First-principles data

Hf3ZrC4 [R-3m], ε_[0001] = -2.25%, uniaxial
functional: AM05
density of states within about 0.2 eV of the Fermi level: 0.143 states/eV per atom

AlW3 [R-3m]
functional: DFT-PBEsol
density: 15.48 g/cm³
mean distance to the nearest neighbour: 2.748 Å
lattice constant a: 5.576 Å
lattice constant c: 20.74 Å
mean distance from the Al site to its 12 nearest neighbours: 2.809 Å

chalcopyrite AgGaSe2
functional: HSE06@PBE
computed smallest direct gap: 1.096 eV
observed: band gap = 1.83 eV (direct)

TiTaMo6 [P4/mmm], under 6 GPa
functional: rSCAN
density of states within about 0.2 eV of the Fermi level: 0.538 states/eV per atom

HfPtSiP [P4/nmm]
functional: MACE-MPA-0 (machine-learned potential)
formation energy: -0.63 eV per atom

Ga [Cmce], ε_[010] = +2.4%, uniaxial
functional: DFT-r2SCAN
density of states within about 0.2 eV of the Fermi level: 0.179 states/eV per atom

Hg2STe [P-4m2], +1% biaxial strain in the (001) plane, other dimensions held
functional: DFT-r2SCAN
mean distance to the nearest neighbour: 2.682 Å
shortest distance from S to its first shell of neighbours: 2.634 Å
longest distance from S to its first shell of neighbours: 2.634 Å

Al4P3As [R3m]
functional: DFT-PBE
mean electron effective mass: 0.33 electron masses

Ba3Al2TiO8 [Cm], biaxially strained by +1% in the (001) plane
functional: DFT-PBEsol
computed smallest direct gap: 2.420 eV

TaNbC2 [P-6m2]
functional: PET-MAD-S 1.6 (machine-learned potential)
formation energy: -0.61 eV per atom

Sr2ZrTiO6 [Amm2]
functional: MACE-MPA-0 (machine-learned potential)
lowest optical phonon at the zone centre (negative if imaginary): 62.32 cm⁻¹

InScZnO4 [R3m], ε_[1-100] = +3%, uniaxial
functional: MACE-MPA-0+D3(BJ) (machine-learned potential)
volume: 12.9 Å³ per atom